Simulation summary

| compound | symmetry | theory | formation energy [eV/atom] |
|---|---|---|---|
| Li4CuWO6 | C2, no. 5 | r2SCAN meta-GGA | -2.06 |
| LaNpO5 | C2/c | r2SCAN meta-GGA | -3.12 |
| BaNb2N4 | Cc, no. 9 | r2SCAN meta-GGA | -1.16 |
| RbIn(SeO4)2 | R-3 | r2SCAN meta-GGA | -1.22 |
| NiPdCu6 | P4/mmm, no. 123 | r2SCAN meta-GGA | -0.03 |
| CsNbF6 | R-3, no. 148 | r2SCAN meta-GGA | -3.43 |
| Rb2YOs3O12 | R-3m, no. 166 | r2SCAN meta-GGA | -1.64 |
| ScHf2B6 | P6/mmm, no. 191 | r2SCAN meta-GGA | -1.03 |